Simulation summary

| formula | symmetry | system | functional | remark | isotropic ²⁹Si hyperfine parameter A_iso [MHz] | axial spin-dipolar term b of the ²⁹Si A-tensor (A∥ = a_iso + 2b) [MHz] |
|---|---|---|---|---|---|---|
| zinc-blende SiGe | F-43m | Mn on Si's site, an ordered alloy, charge -2, spin 5/2, about Td symmetry, nucleus: Si with 4 Ge at 2.37 to 2.41 Å, 3.94 Å from the atom with the most spin, mean of 12 alike | PBEsol on HSE06 geometries | the isotropic part lacks core polarization | -5.56 | -0.35 |